formula	space group	case	observed	method	remark	result
trigonal TiSi2C3	P3m1	-	-	DFT-PBEsol	doubtful	hole effective mass (harmonic mean over directions) 0.920 m₀
trigonal Ga2InP3	P3m1	-2.25% biaxial strain in the (0001) plane	-	HSE06@PBE	-	computed direct gap Eg,dir 1.856 eV
LiF	Fm-3m	-	band gap = 13.7 eV (rock salt, mostly low-temperature values)	GW (G₀W₀@PBE)	-	computed bandgap 13.56 eV
cubic MgIr2Si	Fm-3m	-	-	DFT (r2SCAN)	-	unit cell dimension a 5.981 Å; crystal density 13.56 g/cm³; avg. NN distance rNN 2.590 Å
orthorhombic VWC2	Pmm2	-3% biaxial strain in the (001) plane	-	MACE-MPA-0 (machine-learned potential)	-	V/N 9.5 Å³/atom
monoclinic copper gallium ditelluride	C2/m	on the lattice of CuInTe2	-	rSCAN	-	electronic DOS in a window of about ±0.2 eV centered on the Fermi energy 0.677 states/eV per atom; ⟨vF⟩ 5.700 10⁵ m/s
K4ZnAsP	R3m	-1.5% uniaxial strain along [11-20]	-	DFT (r2SCAN)	-	V/N 35.0 Å³/atom
rhombohedral Al6MoO12	R-3	+1.12% shear strain between [11-20] and [1-100]	-	DFT (LDA)	doubtful	CBM effective mass 6.10 m₀